Calculated properties

The (10-10) surface of Ba3MgSi2O8 in P-3 was studied in r2SCAN, where its surface energy per unit area equals 0.9 J m⁻².
PbBi4Si5O18 in Pm was studied in G₀W₀@r²SCAN (with r²SCAN's spin-orbit coupling added), where its computed minimum direct band gap (G0W0+SOC) equals 4.26 eV and its computed G0W0+SOC direct–fundamental gap difference equals 0.11 eV.
In3AlAs4 in P-43m was studied in HSE06, where its V/N equals 27 Å3/atom.
NaNd2FeO6 in P21/c was studied in r²SCAN+U, where its G equals 65 GPa and its Young's modulus (Y) equals 167 GPa.
Within HSE06, GaAlP2 in P-4m2 is found to have a ΔEf of -0.6 eV/atom.
A He interstitial defect (He_i) in Ti9Si2C6 in P-31m was studied in r2SCAN, where its change in total magnetic moment of the cell on adding one He atom equals 0.00 μB.
AgCuHgSnS4 in I-4 was studied in HSE06, where its ΔEf equals -0.4 eV/atom.
Within r²SCAN+rVV10, a neutral Sb vacancy in Bi3SbS6 in R-3m is found to have a vacancy-induced Δμ_tot of 0.00 μB.
Within r2SCAN, the (201) surface of K2TiO2(O2) in C2/c is found to have a surface energy per unit area of 0.5 J m⁻².
Within r2SCAN, TbThPd in P42/mcm is found to have a ΔEf of -0.5 eV/atom.
Within HSE06, LiGa3Te5 in P213 is found to have a computed band-gap energy of 1.7 eV.
Na2BaCuGaSi3 in Pmn21 was studied in r2SCAN, where its ΔEf equals -0.3 eV/atom.
Ca3SiBr2 in I4/mmm was studied in r²SCAN+rVV10, where its V/N equals 28 Å3/atom.
Within HSE06, In12Ga11Si2P23 in P3m1 is found to have a ΔEf of -0.3 eV/atom.
Within r²SCAN+U, K2TiCl4 in Pbam is found to have a ΔEf of -2.1 eV/atom.
La3CuSnSe3 in Cc was studied in r2SCAN, where its ρ_calc equals 6.65 g/cc, its energy above the convex hull of competing phases equals 95 meV per atom and its atomisation energy per atom equals 4.95 eV/atom.
Within r²SCAN+rVV10, Mg5TeSe2S2 in I-4m2 is found to have a G of 17 GPa and a Young's modulus (Y) of 46 GPa.
Bi3Sb3F22 in P1 was studied in HSEsol, where its ΔEf equals -2.4 eV/atom.
A (312) slab of NiPd4 in I4/m was studied in r2SCAN, where its surface energy per unit area equals 1.8 J m⁻².
Within DD-r²SCANH with spin-orbit coupling, RbNbSe2 in P63/mmc is found to have a DD-r²SCANH Eg(min. direct) − Eg(fundamental) of 0.15 eV.
Within r²SCAN+rVV10, a (101) slab of CuCdZnTe3 in Cm is found to have a surface energy per unit area of 0.5 J m⁻².
Be2GaGeSiN5 in Cmc21 was studied in r2SCAN, where its bulk modulus equals 215 GPa.
Within r2SCAN, a (110) slab of antiperovskite Ca3BiN is found to have a surface energy per unit area of 1.0 J m⁻².
Within r2SCAN, Sc7Zr11HgB34Bi in P3m1 is found to have a ΔEf of -1.0 eV/atom.
Heusler ScAu2Al was studied in r2SCAN, where its V/N equals 18 Å3/atom.
Within r2SCAN, V2Cd2C in P-3m1 is found to have a V/N of 15 Å3/atom.
MgPt4Zn11 in P4/mmm was studied in r2SCAN, where its computed band-gap energy equals 0.0 eV.
Within B3LYP, LaCu15Zn8BeGe7S32 in P1 is found to have a ΔEf of -0.7 eV/atom.
Within r2SCAN, Cs2BaCaH6 in Fm-3m is found to have a r2SCAN high-frequency relative permittivity of 3.13.
Mg3Mn3V4O16 in R32 was studied in r²SCAN+U, where its V/N equals 11 Å3/atom.
FeCu2Al2 in I4/mmm was studied in r2SCAN, where its maximum local magnetic moment equals 1.05 μB, its magnetic polarization J equals 0.00 T, its Fermi-level spin polarization magnitude equals 0.00 % and its energy gain of the FM state over the most stable alternative spin configuration equals -109 meV per magnetic atom.
Within r2SCAN, Mn4Pd9In3 in I4/mmm is found to have a ρ_calc of 9.94 g/cc, an atomisation energy per atom of 4.09 eV/atom and a DOS at the Fermi level of 0.352 per eV per atom.